Crystal, Symmetry, Functional, Theoretical electronic band gap [eV]
europium disilicide (EuSi2), P-3m1, DFT-r2SCAN, 0.0